DFT results

optB88-vdW//r²SCAN+rVV10 run on amorphous HfO2 with 6.7 OH per nm², reaction [C5H9O2]* + Hf(NMe2)4 → NMe2* + [C5H9O2]Hf(NMe2)3* (Hf(NMe2)4 = tetrakis(dimethylamido)hafnium) at a full inhibitor layer of pivalic acid (bound by tBuCOOH + OH* → C5H9O2* + H2O; 3.3 per nm²), less one molecule per cell,, 1.19 nm² cell (remark: not checked against measurements; from a constrained structure, not a true saddle; one patch of a glass that a learned potential made) finished: TS energy relative to separated reactants = -0.52 eV, activation energy Ea referenced to the adsorbed state = 0.83 eV
LC-ωPBE-D3(BJ)/SMD//B3LYP-D4 run on aqueous Al-N scission with HF2⁻ as the etching species (Al(OH)2(H2O)-NHAl(OH)2(H2O) cluster for AlN), 3 further explicit waters, etchant at 1 mol/L, a path on which the metal first binds the new group (remark: this method missed its lab check; includes the metal's uptake of water; the metal may hold too few waters; forms with a further bridge, which can be much lower, were left out) finished: Gibbs energy change ΔG for forming the prereaction complex from the separated reactants at 25 °C = -0.5 kJ mol⁻¹, ΔG of TS1 for Al-F bond formation at 25 °C with respect to the separate reactants = 32.1 kJ mol⁻¹, free energy of intermediate 1 (bond not yet cleaved, new ligand other than water bound to the metal) at 25 °C with respect to the separated reactants = -27.5 kJ mol⁻¹, ΔG of TS2 vs. separated reactants (Al–F formation, 25 °C) = 15.8 kJ mol⁻¹, G(INT2) − G(separated reactants) at 25 °C (bond intact, new non-aqua ligand on the metal) = -53.2 kJ mol⁻¹, Gibbs energy ΔG of the Al–N bond-breaking transition state TS3 at 25 °C referenced to infinitely separated reactants = -7.2 kJ mol⁻¹